With r2SCAN+rVV10, we obtain for a-SiAlON (28.7 at.% Si, 11.7 at.% Al, 29.2 at.% O and 30.4 at.% N) (remark: a learned potential made the glass) a density of 2.820 g/cm³, a Young's modulus of 164 GPa, a mean coordination of the cations of 4.03, a mean bond length of 1.736 Å and a formation energy of -1.99 eV/atom.

Calculations on amorphous tin indium silicon gallium oxide (Sn0.52In0.31Si0.11Ga0.06O1.815) with r2SCAN+rVV10 (remark: a learned potential made the glass) yield a density of 6.130 g/cm³, a Young's modulus of 118 GPa, a mean coordination of the cations of 5.57, a mean bond length of 2.054 Å and a formation energy of -1.90 eV/atom.